DFT results

We ran r2SCAN+rVV10 on the 180° domain wall on (11-20) in R3c LiTaO3 (the Y wall, at -2% biaxial strain across the polar axis) (remark: not checked against measurements) and found that its calculated band gap Eg (of a single domain, on the supercell's k-mesh) is 4.5 eV, its calculated band gap Eg (with the walls, on the supercell's k-mesh) is 4.1 eV, its VBM shift relative to a single domain is 0.05 eV and its conduction band offset relative to a single domain is -0.30 eV.

When an ordered monolayer of the carboxylic acid C3H6O2 (R-COOH → RCOO* + H*, R = ethyl, H* on a surface anion) on adsorbate-free monoclinic ZrO2(-111) surface (2.25 molecules per nm², 1 per cell) is calculated with rev-vdW-DF2 (remark: not checked against measurements), the average reaction energy per adsorbate (uncoated surface and gas as reference, negative = favourable) is -2.44 eV and the area-normalised energy of reaction between the uncoated substrate and the vapour (negative when exothermic) is -5.5 eV/nm².

When the band of the O-H stretch of hydrogen-bonded OH bonded to Si (the higher in wavenumber of 2 such; one mode per cell) at the reacting site after the step O-H* + SiPh(OMe)3 → O-SiPh(OMe)2* + MeOH on α-cristobalite SiO2(101) with 4.9 single silanols per nm² (1.6 nm² cell) is calculated with rev-vdW-DF2 (remark: not checked against measurements; the product may have lower forms), the IR intensity per cell with the field normal to the surface is 150 km/mol.

We ran r2SCAN+rVV10 on a freestanding HfO2 membrane with (101) faces and 8 cation layers, derived from the polar oIII polymorph (Pca2_1) (polar axis c, 1×2 cell, with 1 × (O²⁻ added on the positive face and O²⁻ taken off on the negative face) per 73 Å² cell) (remark: not checked against measurements) and found that its relaxation of the metal-layer spacing d_7,8 compared with the bulk crystal (first layer on the positive side of the polarization) is -8.5 %.